Calculated properties

Calculations on a shorted FeCAP made of (111)-oriented Pca21 Hf$_{0.5}$Zr$_{0.5}$O$_2$ and Ru(0001) electrodes (6 cation planes thick, ordered alloy, hcp Ru strained to fit the film, abrupt single-domain model, polarization counted from cubic fluorite, polarized from bottom to top, with one added H atom just under cation plane 2 from the bottom (by its place in the cubic fluorite), one per 45 Å², neutral cell) with PBEsol with a finer k-mesh on r2SCAN+rVV10 geometries (remark: not checked against measurements) yield a formation energy of the added H (relative to H2 at 0 K, uncorrected) of 0.36 eV.